(100) Mg₅S₄Te surface in No. 119, 4.1 Å film by DFT-PBEsol -> mean distance to the closest neighbouring atom 2.398 Å, height difference between the highest and lowest nuclei in the film 4.170 Å, minimum atomic pair distance r_min 2.339 Å